First-principles data

Calculations on Co3Ge2 [P-6m2] with r2SCAN+SOC yield a magnetocrystalline anisotropy energy per unit volume of 0.46 MJ/m³ and a MCA energy of 0.092 meV per magnetic atom. Calculations on La₂MnRh₃Sb₄ [P4̄m2] with r2SCAN+SOC yield a magnetocrystalline anisotropy energy per unit volume of -0.17 MJ/m³ and a MCA energy of -0.24 meV per magnetic atom. Calculations on LiFe6Ge6 [P6/mmm] with r2SCAN+SOC yield a magnetocrystalline anisotropy energy per unit volume of -0.45 MJ/m³ and a MCA energy of -0.083 meV per magnetic atom. With r2SCAN+SOC, we obtain for Cr₂GaC [P6₃/mmc] a magnetocrystalline anisotropy energy per unit volume of -0.46 MJ/m³ and a MCA energy of -0.068 meV per magnetic atom.